Simulation summary

formula; space group; case; expt.; functional; remark; result
Fr2MoOCl5; #107; -; -; HISS; -; volume 32.3 Å³/atom
Ag2Ni3As (silver nickel arsenide); #166; -; -; DFT-r2SCAN; -; enthalpy of formation 0.00 eV per atom
HgZn2S3 (mercury zinc sulfide); #160; -; -; DFT-PBEsol; without LO-TO splitting; maximum zone-center phonon frequency (no LO-TO splitting) 335 cm-1
Cu4SnSiS6; #8; -3.6% (001) biaxial strain; -; DFT-HSE06; -; volume 18.2 Å³/atom
10H-carborundum; #156; uniaxial strain ε = -1% along [0001]; unstrained SiC (hexagonal, P63mc): band gap = 3.0 eV (300 K); DFT-HSE06; -; theoretical band gap 2.90 eV
LuSeF; #194; -; -; DFT-PBEsol; -; volume 17.1 Å³/atom
Mg2SnGeP4; #82; -; -; PET-MAD-S 1.6 (machine-learned potential); -; "elastic modulus C44 41.19 GPa; ν_VRH 0.297; polycrystalline longitudinal sound velocity 5.638 km/s; transverse wave speed cT in a polycrystalline solid 3.030 km/s; Debye temperature from elastic constants 350.9 K"
Ti3MoRh2 intermetallic; #123; same cell size and shape as Ti3MoCu2; -; DFT-HSE06; -; density of states within about 0.2 eV of the Fermi energy 0.468 states/eV per atom
MgHg4S3Te2; #160; -; -; DFT-r2SCAN; -; lowest zone-centre optic mode frequency (negative when imaginary) 15.73 cm-1
Al5Sb3Te3; #25; -; -; AM05; doubtful: it includes the strain energy of another functional's geometry; enthalpy of formation -0.20 eV per atom
Nb6CN5; #162; -; -; DFT (LDA); -; enthalpy of formation -1.43 eV per atom
C49 hafnium disilicide; #63; -; -; r2SCAN+rVV10+SOC; -; density of states within about 0.2 eV of the Fermi energy 0.228 states/eV per atom